Simulation summary

HSE06, as a correction to r²SCAN+rVV10 run on Cd3BeTe4 [P-43m], (110) surface finished: ionization energy (HSE06) = 5.71 eV, HSE06 electron affinity = 3.45 eV
HSE06, as a correction to r²SCAN+rVV10 run on CdCN2 [R-3m], (01-12) surface plane finished: ionization energy (HSE06) = 5.71 eV, depth of the HSE06 conduction band edge below the vacuum level at the most stable surface = 2.03 eV
HSE06, as a correction to r²SCAN+rVV10 run on NaCuTiS3 [Pnma], (100) surface plane finished: ionization energy (HSE06) = 3.74 eV, depth of the HSE06 conduction band edge below the vacuum level at the most stable surface = 2.81 eV
HSE06, as a correction to r²SCAN run on MgTe [F-43m], (110) surface plane finished: ionization energy (HSE06) = 6.36 eV, HSE06 electron affinity = 3.09 eV